First-principles data

Ti2CoAl3 intermetallic (R-3m); r²SCAN; crystallographic density Dx 4.42 g/cm3; signed distance to the hull of all other phases (positive above) 74 meV/atom; cohesive energy Ec 4.58 eV per atom; Fermi-level density of states 0.71 per eV per atom